PBEsol+D3(BJ) predicts that brucite-type H$_2$CdO$_2$ has an electron effective mass m* of 0.30 m₀.
revPBE gives PtCo$_2$NiAl$_4$ (P4/mmm, tetragonal) (remark: doubtful: it includes the strain energy of another functional's geometry) a mixing energy relative to PtNi$_3$Al$_4$ and PtCo$_3$Al$_4$ in the P4/mmm structure of 4.604 meV/atom.
PBEsol gives TiVSi$_4$ (P2$_1$/m, monoclinic) a calculated bandgap of 0.00 eV.
r²SCAN predicts that Nb$_4$C$_2$PS (P$\bar{6}$m2, hexagonal) has a calculated bandgap of 0.00 eV.
PBEsol predicts that Al$_4$P$_2$AsSb (Pmm2, orthorhombic) has a longitudinal wave velocity of the polycrystalline aggregate of 6.146 km s⁻¹, a transverse sound velocity v$_t$ of the polycrystalline aggregate of 3.434 km s⁻¹ and a Debye temperature derived from elastic moduli of 400.3 K.
PBE predicts that a neutral Nb-on-Ta antisite ($\mathrm{Nb_{Ta}}$) in TaNbO$_5$ (Pm, monoclinic) (28-atom supercell) has a mean outward relaxation of the nearest neighbours around the defect of 0.001 Å and a largest displacement of a host atom of 0.038 Å.
SCAN gives CoNi$_3$Si$_8$ (Pmmm, orthorhombic) a density of states N(E) averaged over approximately E$_F$ ± 0.4 eV of 0.182 states/eV per atom.
LDA predicts that MnIn2O4 (Fd-3m) (remark: not the ground state) has a net magnetic moment μ of 0.71 μ_B/atom.